First-principles data

Q: What does HSE06 hybrid DFT give for CuMg2AlSe4 (space group I-42m)?
A: The calculated band gap is 2.7 eV.

Task: estimate the HSE06 hybrid DFT result for rhombohedral Pb2HfZrO6 (space group R3).
Answer: calculated band gap 4.1 eV

Q: What does r2SCAN+rVV10 give for GeSiSe3 (space group C2/m)?
A: The calculated band gap is 1.1 eV.

Task: estimate the r2SCAN meta-GGA result for orthorhombic Co3C (space group Pnma).
Answer: calculated band gap 0.0 eV

Task: estimate the HSE06 hybrid DFT result for tetragonal BeP2 (space group I4_1/amd).
Answer: calculated band gap 0.4 eV

Task: estimate the HSE06 hybrid DFT result for tetragonal Cu2S (space group P4_32_12).
Answer: calculated band gap 1.5 eV
In experiments on Cu2S (chalcocite, orthorhombic), the band gap is 1.2 eV (direct).

Task: estimate the r2SCAN meta-GGA result for orthorhombic ScNiSn (space group Pnma).
Answer: calculated band gap 0.0 eV

Q: What does HSE06 hybrid DFT give for Ni2In-type CaF2 (space group P6_3/mmc)?
A: The calculated band gap is 8.4 eV.
Experimentally, CaF2 (fluorite, Fm-3m) has a band gap of 12.0 eV.

Task: estimate the r2SCANh result for tetragonal Mg3Hg2Se5 (space group I-4m2).
Answer: calculated band gap 1.5 eV

Task: estimate the HSE06 hybrid DFT result for Zn2In2O5 (space group R3m).
Answer: calculated band gap 2.5 eV
Experimentally, Zn2In2O5 (phase not stated) has a band gap of 2.9 eV (3.6e+20 carriers per cm³).

Q: What does r2SCAN+rVV10 give for triclinic Li2Pt2Sn (space group P-1)?
A: The calculated band gap is 0.0 eV.

Task: estimate the r2SCAN+rVV10 result for monoclinic GaSb3Se6 (space group P2_1/m).
Answer: calculated band gap 0.4 eV